Computed values

| crystal | space group | system | theory | T_C (linear response) [K] | measured |
|---|---|---|---|---|---|
| full-Heusler Co2MnSb | - | transition: Curie | r2SCAN linear response, Monte Carlo | 1304 | - |
| FeB | Cmcm | transition: Curie | r2SCAN linear response, Monte Carlo | 852 | FeB (FeB type, Pnma): Curie temperature = 598 K (bulk magnetic measurements) |